1. cesium tin telluride Cs₄SnTe₄ in #121, temperature: 300, carriers: electrons, doping: 19: AMSET in r²SCAN with spin-orbit coupling mobility of electrons at 300 K by AMSET 0.0 cm²/(V s), Seebeck coefficient with 10¹⁹ electrons per cm³ at 300 K by AMSET -496 μV/K